crystal; symmetry; theory; computed E_gap [eV]
CaLiH3; R-3c, No. 167; r2SCAN+rVV10; 2.98
RuSiAt; P21/c; DFT (r2SCAN); 0.70
AlKO2; Ima2, No. 46; hybrid DFT (HSE06); 5.47
TiZnMgO4; P4_322, No. 95; DD-r2SCANH with spin-orbit coupling; 5.39
SrEuC2O6; R3m, No. 160; r2SCAN+rVV10; 0.86
ZnNiMn3B4; Imm2, No. 44; DFT (r2SCAN); 0.00
AgHS; P2_13, No. 198; DFT (r2SCAN); 1.98
NaRbSi2H6; Cm, No. 8; hybrid DFT (HSE06); 3.32